Computed values

Within PBEsol, Zr2Rh2BiSb (P-4m2) (remark: doubtful) is found to have a mean electronic relative permittivity of 17.46 and a long-wavelength refractive index (mean over directions) of 4.178.

Cs2LiAg3Cl4I2 (P1) was studied in r2SCAN, where its mean electronic relative permittivity equals 3.090 and its long-wavelength refractive index (mean over directions) equals 1.758.

K2LiScI2Br4 (I4/m) was studied in PBEsol, where its mean electronic relative permittivity equals 3.891, its long-wavelength refractive index (mean over directions) equals 1.973 and its birefringence (extraordinary less ordinary index) equals 0.053.

SrZnSeO5 (C2/c) was studied in r²SCAN+D3(BJ)-ATM, where its mean electronic relative permittivity equals 4.157 and its long-wavelength refractive index (mean over directions) equals 2.039.

Within r2SCAN, Ca7MgSeSTe6 (Pm) is found to have a mean electronic relative permittivity of 4.449 and a long-wavelength refractive index (mean over directions) of 2.109.

NaScTiPbO6 (R3) was studied in SG4, where its mean electronic relative permittivity equals 5.745, its long-wavelength refractive index (mean over directions) equals 2.397 and its birefringence (extraordinary less ordinary index) equals -0.026.

Na2TeCl4I2 (I4/m) was studied in PBEsol (remark: doubtful), where its mean electronic relative permittivity equals 10.87 and its long-wavelength refractive index (mean over directions) equals 3.296.

Ca2AgAlS4 (I-42m) was studied in PBEsol, where its mean electronic relative permittivity equals 4.829, its long-wavelength refractive index (mean over directions) equals 2.197 and its birefringence (extraordinary less ordinary index) equals -0.086.